Computed values

GeSbTe3 [R3m] by rev-vdW-DF2 => density of states N(E) averaged over approximately EF ± 0.2 eV 0.558 states/eV per atom
La9Co2Sn3 [P-3m1] by PET-OMat-S (machine-learned potential) => mean atomic volume 30.8 Å³ per atom